With r2SCAN+rVV10, we obtain for H2O on H-terminated Si(111), all top-layer Si dangling bonds capped by H (adsorbed without dissociation, 0.87/nm²) a net Bader charge on the adsorbate of -0.01 e and a vacuum level shift on adsorption of 0.02 eV. Calculations on the step NH(ad) + O(ad) → OH(ad) + N(ad) on the Si termination of IrSi(011) (axis convention b < a < c) with r2SCAN+rVV10//rev-vdW-DF2 (remark: the same calculation in rev-vdW-DF2 missed its lab check) yield an activation barrier from the separately adsorbed reactants of 0.21 eV. With B3LYP-D4/C-PCM with no outer waters, we obtain for aqueous [CrO3F2]²⁻ (trigonal bipyramidal, singlet) a highest harmonic wavenumber of 951 cm-1. Calculations on the gas-phase reaction Mg(nPr)Cl → MgCl + nPr with ωB97M-V//PBE0-D3(BJ) (remark: not checked against measurements) yield a bond dissociation enthalpy at 298 K of 251.2 kJ/mol, a Gibbs energy of reaction at 298 K and 1 bar of 205 kJ/mol, a Gibbs energy of reaction at 500 K and 1 bar of 171 kJ/mol and a Gibbs energy of reaction at 700 K and 1 bar of 138 kJ/mol. With DFT-PBEsol, we obtain for the P21/c monoclinic phase of ZrO2 with Ga dopants at 12.5% of cation sites and charge-neutralizing O vacancies at 3.12% of sites (lattice-matched to the polar phase's (111) plane under -2% biaxial strain, own minimum-energy orientation, cation disorder from a single Zr28Ga4O62 SQS) (remark: not checked against measurements; the monoclinic phase is strongly distorted) a mean static permittivity (at fixed strain) of 22.5, a static permittivity normal to the film (at fixed strain, with its long axis at about 55° to the film's normal, its twofold axis at about 55° to the film's normal and the normal within its acute angle) of 21.5, a mean optical permittivity of 5.13, a lowest principal static permittivity (at fixed strain) of 17.2, a middle principal static permittivity (at fixed strain) of 22.2 and a highest principal static permittivity (at fixed strain) of 28.1. With transition-state theory on rev-vdW-DF2//r2SCAN+rVV10, we obtain for tetrakis(dimethylamido)hafnium adsorbed on a full inhibitor layer of acetic acid (bound by AcOH + OH* → C2H3O2* + H2O; 3.4 per nm²) on amorphous WO3 with 4.1 OH/nm² (model of the native oxide on W) (at a gas pressure of 10 Pa, in a 1.46 nm² simulation cell) (remark: not checked against measurements; may be too low, as electrons probably enter the slab's coarsely sampled conduction band; one patch of a glass that a learned potential made; with estimated vibrations) a log10 of the equilibrium fractional coverage by the intact molecule, ignoring reactions (250 °C) of -8.3. Calculations on an O atom (bonded to 4 Zn; to 1 In and 3 Zn without the defect; 1.50 Å from the defect) at interstitial H (charge -1; as a hydroxyl; nearest metals Zn at 2.2 Å, Zn at 2.3 Å, In at 2.5 Å, Zn at 2.7 Å and Zn at 2.9 Å) in a-In–Ga–Zn–O with cation ratio In:Ga:Zn = 1:1:4 with LAK on r2SCAN geometries (remark: such values missed their lab check; a learned potential made the glass; metals trap two of the electrons, and in HSE06 such forms are almost never as stable as charge +1; includes a lasting rearrangement of the glass) yield a quadrupole coupling C_Q of ¹⁷O of -1.90 MHz. With PBEsol ΔSCF on r2SCAN+rVV10 geometries, we obtain for a C atom (in C2H5; bonded to 2 H and C, and to 2 Ru of the surface) of the adsorbed product of the step ZnEt2 → ZnEt* + Et* on Ru(0001), with a quarter layer of O in hcp hollows (2×2) (coverage 0.99 per nm²) (remark: not checked against measurements; the product may have lower forms) a core-level C 1s binding-energy shift (relative to C bonded to 3 H and C in gaseous ZnEt2, after adding the adsorbate-free surface's work function) of -1.16 eV.